Computed values

Calculations on hexagonal Cu1 H6 Ra1 Rh1 [No. 176] with r²SCAN yield a ΔE$_f$ of -0.4 eV atom⁻¹.
Calculations on monoclinic Cs1 Cu4 F12 Rb1 [No. 4] with r²SCAN+rVV10 yield a bulk modulus of 43 GPa.
With PBEsol+DMFT at 600 K with U = 6.8 eV and a fixed double counting, we obtain for Co6Ni4Pd3Cu11 [I4/mmm] (u: 6.8, double counting: fixed, bands: pbesol, kelvin: 600) a magnetic-ion PDOS normalized to the total DOS at the poorer DMFT gap edge (0 when the gap is absent or determined by a wide band) of 0.00 %.
Calculations on triclinic Cl7 Fe1 Se1 [No. 1] with r²SCAN+U+rVV10 yield a ΔE$_f$ of -0.7 eV atom⁻¹.
With r²SCAN, we obtain for Mg3Be4CO2N2 [R-3m] an average volume per atom of 8 Å³/atom.
Calculations on tetragonal Fe2 Hf1 La1 [No. 139] with r²SCAN yield a net magnetic moment μ of 1.1 μ_B/atom.
Calculations on triclinic S5 Si2 [No. 2] with r²SCAN+rVV10 yield a ΔE$_f$ of -0.6 eV atom⁻¹.
With r²SCAN+rVV10, we obtain for tetragonal As3 Au1 [No. 122] a G of 19 GPa and an elastic modulus of 52 GPa.
Calculations on Fe3PdSb4 [P63/mmc] with GGA-PBEsol yield a ΔE$_f$ of -0.1 eV atom⁻¹.
With r²SCAN+rVV10, we obtain for monoclinic Au3 Mo1 P2 [No. 6] a ρ$_{calc}$ of 12.90 g/cm^3, a signed distance to the hull of all other phases (positive above) of 46 meV atom⁻¹ and a cohesive energy of 4.33 eV atom⁻¹.
With r²SCAN, we obtain for Cu3O2(BO3) [P21/c] a bulk modulus of 148 GPa.
Calculations on tetragonal Co9 Si11 Th5 [No. 82] with r²SCAN yield a ρ$_{calc}$ of 8.43 g/cm^3, a signed distance to the hull of all other phases (positive above) of 28 meV atom⁻¹, a cohesive energy of 5.65 eV atom⁻¹ and an electronic density of states at the Fermi level N(E$_F$) of 0.41 per eV per atom.
Calculations on orthorhombic Fe1 Ir1 Y1 [No. 74] with r²SCAN yield a μ0H_a (r2SCAN, self-consistent) of 10.8 T, a self-consistent magnetic hardness factor κ at the r2SCAN level of 2.98, a self-consistent r2SCAN energy-product limit of 73 kJ/m³ and a magnetic polarization (J = μ_0M) from r2SCAN of 0.60 T.
Calculations on triclinic Ga2 Pd1 Te5 Zn1 [No. 1] with r²SCAN+rVV10 yield an average volume per atom of 28 Å³/atom.
Calculations on monoclinic Br2 Co2 O5 Sr3 [No. 5] with HSE06+D3 yield a ΔE$_f$ of -2.2 eV atom⁻¹.
Calculations on a (111) slab of tetragonal Mn2 Mo1 O5 [No. 141] with r²SCAN+U (remark: perhaps lowered by a distortion) yield a surface formation energy of 0.6 J/m².
Calculations on Eu2MoO4 [Pbca] with r²SCAN+U yield a bulk modulus of 140 GPa.
Calculations on tetragonal In1 Nb1 Te3 [No. 129] with r²SCAN+rVV10 (remark: the magnetic order is undecided) yield a maximum local magnetic moment of 0.41 μB, a J$_s$ of 0.00 T, an abs(P(E$_F$)) of 0.00 % and a ferromagnetic stabilization energy relative to the lowest competing magnetic order of -3 meV per magnetic atom.
Calculations on orthorhombic Cl4 Li2 Mg1 [No. 74] with r²SCAN0 yield an average volume per atom of 20 Å³/atom.
Calculations on a (120) slab of tetragonal Cr4 Pd1 [No. 87] with r²SCAN+rVV10 yield a work function of 4.0 eV.
With r²SCAN, we obtain for Fe3Pt2 [P4/mmm] a ρ$_{calc}$ of 13.69 g/cm^3, a signed distance to the hull of all other phases (positive above) of 16 meV atom⁻¹, a cohesive energy of 5.34 eV atom⁻¹ and an electronic density of states at the Fermi level N(E$_F$) of 0.63 per eV per atom.
With r²SCAN, we obtain for VCrMn4Co6B6 [Pm] an average volume per atom of 9 Å³/atom.
Calculations on cubic Al2 B7 Co20 Mn1 [No. 225] with r²SCAN yield a maximum local magnetic moment of 3.53 μB, a J$_s$ of 1.11 T, an abs(P(E$_F$)) of 6 % and a ferromagnetic stabilization energy relative to the lowest competing magnetic order of 26 meV per magnetic atom.
Calculations on rhombohedral Ga2 O3 Pd1 [No. 166] with r²SCAN yield a ρ$_{calc}$ of 6.70 g/cm^3, a signed distance to the hull of all other phases (positive above) of 236 meV atom⁻¹, a cohesive energy of 4.55 eV atom⁻¹ and an electronic density of states at the Fermi level N(E$_F$) of 0.24 per eV per atom.